First-principles data

three-reactant thermal ALD of molybdenum on the Mo(110) facet, with a Mo(CO)6 dose, then an O2 dose, then a CH3OH dose, doses: 10 Pa for 2 s then 100 Pa for 10 s then 100 Pa for 10 s, with 5 s purges; a mean-field microkinetic model on r2SCAN+rVV10//rev-vdW-DF2 (worse than guessing on published processes) (remark: this model missed its lab check; the model has no sink for the precursor's carbon, so any that stays limits growth; saturation is unsure, as dense layers rebuild the surface; unlimited, CVD-like growth from an endless supply of gas, with solid C favoured); net GPC (Mo, 200 °C): 6.9 atoms/nm²; net GPC (Mo, 300 °C): 1100 atoms/nm²; net GPC (Mo, 400 °C): 55000 atoms/nm²